Simulation summary

UO2F2 (R-3m) / r²SCAN / ρ 6.15 g/cc / formation energy with respect to competing phases -103 meV atom⁻¹ / energy of cohesion 6.05 eV atom⁻¹ [experimental value: density 6.37 g/cm³ (computed from X-ray data)]
BaPt2In2 (I4/mmm) / r²SCAN / mean atomic volume 24.3 Å3/atom
Li4PdPt3H4 (P4/mmm) / r²SCAN / intraband plasma energy at the r2SCAN level 7.69 eV / r2SCAN resistivity of a square wire of width 8 nm at 300 K 5.7 μΩ-cm / r2SCAN electron-phonon resistivity at 77 K in the Ziman approximation 0.48 μΩ-cm / phonon-limited temperature coefficient of resistivity α (r2SCAN, 300 K) 0.513 % per K / electron transport lifetime τtr at 300 K (Drude model, r2SCAN) 23.3 fs / ρ_max/ρ_min over crystal directions 1.91
LiBaBr3 (Ama2) / r2SCAN+rVV10 / largest squared coupling factor of the longitudinal thickness mode 29.6 % / piezoelectric coefficient e33 along the direction of its maximum 0.94 C/m²
Yb2IrIn8 (P4/mmm) / r²SCAN / calculated band gap 0.00 eV
Pb2HgO2Cl2 (C2/m) / r2SCAN+rVV10 / mean atomic volume 21.5 Å3/atom
Sr2CaH6 (P-3m1) / HSE06 / calculated band gap 1.48 eV
LaNi2Al5 (Immm) / r²SCAN / ρph(300 K) along the most conductive axis 9.22 μΩ-cm / ρ_max/ρ_min over crystal directions 1.56 / r2SCAN electron-phonon resistivity at 77 K in the Ziman approximation 1.47 μΩ-cm / phonon-limited temperature coefficient of resistivity α (r2SCAN, 300 K) 0.381 % per K / electron transport lifetime τtr at 300 K (Drude model, r2SCAN) 18.1 fs / intraband plasma energy at the r2SCAN level 4.88 eV
Sr3Ga2N4 (Pnna) / HSE06 / calculated band gap 2.76 eV
Li2MgPb3 (P4/mmm), wavelength: 413, thickness: 10 / r²SCAN / lowest plasma energy Ep over electric-field directions 7.85 eV / ωp,mid/ωp,max (principal values) 1 / reflectance at 413 nm 50 % / −ε′/ε″ (413 nm) 0.45 / lightness index L* 96 / red–green coordinate a* -6
orthorhombic ammonia borane / r2SCAN+rVV10 / ρ 0.84 g/cc / formation energy with respect to competing phases 48 meV atom⁻¹ / energy of cohesion 3.45 eV atom⁻¹ [experimental value: density 0.7799 g/cm³ (orthorhombic (low-temperature), 200 K, from measured cell)]
AgInSe (P4/nmm) / r2SCAN+rVV10 / mean atomic volume 24.4 Å3/atom
K2Pb2Si2O7 (P-3m1) / HSE06, on the structure from r2SCAN / optical dielectric constant ε∞ calculated with HSE06 3.27
Ta8Ni8GeSi7 (Pm) / r²SCAN / incompressibility 229 GPa
lead telluride (P6_3/mmc), temperature: 600, bands: hse06 / Boltzmann transport with scattering in proportion to the density of states (r2SCAN's bands fitted to HSE06's, with spin-orbit coupling) / thermopower of the undoped material at 600 K with DOS-proportional scattering -11 μV K⁻¹
Zr2TlC (P63/mmc) / r²SCAN / ΔHf -0.75 eV atom⁻¹
Ba2ZrTiO6 (Fm-3m) / PBEsol, of the electrons alone / refraction index 2.382 / optical anisotropy Δn 0.000
potassium bromate (R3m) / DD-r2SCANH with spin-orbit coupling / smallest vertical gap relative to the band gap Eg, both from DD-r2SCANH 0.00 eV
cubic tantalum carbide / r²SCAN / calculated band gap 0.00 eV
TlNi2S3 (R-3m), gap: HSE06, wavelength: 589, thickness: 500 / an independent-particle absorption spectrum (r2SCAN+rVV10, shifted to HSE06's gap) / calculated energy of the absorption threshold above the fundamental gap 0.10 eV / index of refraction at 589 nm 4.42 / birefringence at a wavelength of 589 nm 0.050
CdInGaTe4 (I-4) / r2SCAN+rVV10 / lowest optical phonon frequency at Γ 48 cm⁻¹ / frequency of the highest optical mode at the Γ point (LO–TO splitting included) 222 cm⁻¹
KGa2I3Br4 (P-1) / r2SCAN+rVV10 / net spin moment 0.00 μ_B/atom
ordered Sc0.5Al0.5N (P3m1) / HSE06 / calculated smallest valence-to-conduction band separation at the same k-point 4.58 eV
KY(CN2)2 (R-3m) / HSE06 / calculated band gap 4.02 eV